r²SCAN run on TmPdGa₂ (Cmcm) finished: formation energy = -0.85 eV per atom
r²SCAN run on Ta2As (P4/nmm) finished: formation energy = -0.41 eV per atom